{"formula": "unsupported w-GaN(11-20) film (P6_3mc, 10 cation layers)", "case": "with 1 NH3 taken up on each face per 29 Å² cell", "xc": "r2SCAN+rVV10", "remark": "not checked against measurements; sensitive to the arrangement of H; the k-mesh can miss a band edge", "VBM depth below the mean vacuum level of the two faces [eV]": 5.44, "χ (mean of both faces) [eV]": 3.14, "calculated electronic band gap (counting any surface states) [eV]": 2.30}
{"formula": "one Hf atom on free-standing monolayer 1H-WS2 with two neighbouring empty S columns", "case": "at the transition state for passing through", "xc": "r2SCAN+rVV10", "ΔE_def(sheet) [eV]": 5.58}
{"formula": "the gas-phase ligand exchange InCp + AlCl3 → InCl + AlCpCl2", "xc": "r2SCAN-D4//ωB97X-D3(BJ)", "remark": "not checked against measurements", "ΔH_rxn at 298 K [kJ mol⁻¹]": 26.1}
{"formula": "polar orthorhombic (Pca21) ZrO2 with Gd on 12.5% of the cation sites, Si on 6.25% of the cation sites and compensating vacancies on 3.12% of the O sites", "case": "stress-free, one quasi-random Zr26Gd4Si2O62 cell, lowest unconstrained path found for polarization reversal in 32 formula units", "xc": "r²SCAN", "remark": "not checked against measurements; the polar phase is strongly distorted; may be too low", "energy barrier to polarisation reversal, ΔE_b [meV per formula unit]": 73.0}
{"formula": "SiH3OH(a) → SiH2OH(a) + H(a) on the Ru(0001) facet", "xc": "harmonic transition-state theory on r2SCAN+rVV10//rev-vdW-DF2", "remark": "the same calculation in rev-vdW-DF2 missed its lab check on barriers; a bond is so stretched that an adsorbate may be little more than its pieces; it probably has a faster way to split; no saddle was found on the path; a reactant or product has no intact minimum", "300 °C reverse rate constant per site at unit coverages, log10(k/s⁻¹)": 7.3}
{"formula": "Y_Hf at the head-to-tail 90° (011) DW in o-Hf0.5Zr0.5O2 (Pca21)", "case": "a twin that exchanges b and c, by the operation (a,c,b), cations ordered in planes that alternate along a, charge -1, defect at (0, 0, 0) of the non-polar parent's cell, one defect per 75 Å² of wall, wall moving with oxygen staying in its cation tetrahedron", "xc": "r2SCAN on r2SCAN+rVV10 geometries", "remark": "not checked against measurements; the periodic cell distorts the wall's potential step; uncorrected for its images' field, which can attract the wall", "migration barrier for the domain-wall step through the defect, easier direction [eV]": 0.000, "harder-direction activation barrier for a domain-wall step across the defect [eV]": 0.190, "highest overall energy barrier for domain-wall motion past the defect in the easier direction [eV]": 0.233, "E_a for domain-wall motion past the defect (overall, hard direction) [eV]": 0.293}
{"formula": "tetragonal (P42/nmc) HfO2 with Si on 6.25% of the cation sites", "case": "clamped to the polar phase's (111) plane at -2% biaxial strain, in its own lowest orientation, one quasi-random Hf30Si2O64 cell", "xc": "PBEsol", "remark": "the same calculation in r2SCAN+rVV10 missed its lab check; the tetragonal cell is distorted, and is tetragonal only on average", "mean static relative permittivity at constant strain": 26.2, "clamped out-of-plane static dielectric constant, with the fourfold axis tilted about 55° from the normal": 22.5, "lowest principal static dielectric constant at constant strain": 18.9, "median principal value of the static relative permittivity tensor, constant strain": 23.2, "ε_max^S (static, largest principal value)": 36.6}
{"formula": "4H-SiC", "sg": "P63mc", "case": "V on C's site, 4H polytype, quasi-cubic (k) C site, neutral, 3 unpaired electrons, V relaxed off the site, like an interstitial beside a vacancy", "xc": "PBEsol", "remark": "from a small supercell, whose images affect the defect strongly", "on-site IFC of V (softest axis) [eV/Å²]": 14.2, "on-site force constant of V along the intermediate principal axis [eV/Å²]": 29.4, "largest eigenvalue of the on-site force-constant matrix of V [eV/Å²]": 29.6}